DFT results

The (11-20) facet of Cs2PtC2 (P-3m1) (8.6 Å thick) was studied in PBE0@PBE, where its computed band gap equals 2.07 eV.
Within r²SCAN+rVV10, ordered SnS1.75Se0.25 (Cm) is found to have a computed band gap of 1.35 eV.